Simulation summary

AgGe2As3 in Imm2
functional: PBEsol
volume: 23.7 Å3/atom

Sc2O3 (scandium oxide) in R-3
functional: AM05
remark: doubtful: it includes the strain energy of another functional's geometry
ΔE relative to C2/m: 7.45 meV atom⁻¹

Ni2Fe2Co2Pd in Pm, Pm atomic arrangement with 46% mixed pairs
functional: HSEsol
electronic density of states near the Fermi level (within about 0.4 eV): 0.376 states/eV per atom
DOS spin polarization near E_F: -43.85 %
largest local magnetic moment (spin contribution): 3.236 Bohr magnetons

Ga2S2ClI in Pmm2
functional: vdW-DF-C09
volume: 23.5 Å3/atom

Zn2TeSe in P-4m2
functional: LAK
electron effective mass: 0.13 m₀

NaSc2BiO6 in R3
functional: HSE06
electron effective mass: 0.70 m₀

InAl3As4 in Pmmm
functional: PBEsol
electronic density of states near the Fermi level (within about 0.4 eV): 0.428 states/eV per atom
energy per atom referenced to the I4/mmm atomic arrangement: -9.910 meV atom⁻¹

Ta3Ti2W3 in Immm, +1.6% [001] uniaxial strain
functional: vdW-DF-cx
calculated bandgap: 0.00 eV

HgZn3S3Te in R3m
functional: PET-MAD-S 1.6 (machine-learned potential)
single-crystal elastic constant C44: 19.46 GPa
ν_VRH: 0.334
speed of sound (longitudinal, polycrystalline): 4.011 km/s
S-wave velocity of the polycrystalline material: 2.001 km/s
Debye temperature (elastic): 235.1 K

Zr2Ta3NbN2 in P4mm
functional: PET-OMat-S (machine-learned potential)
E_form: -0.88 eV/atom

Al4AsSb3 in I-42m
functional: PBEsol
Debye temperature (elastic): 301.1 K

Co5Ni2Si2Ge2 in P3m1
functional: LDA
remark: doubtful: it includes the strain energy of another functional's geometry
E_form: -0.28 eV/atom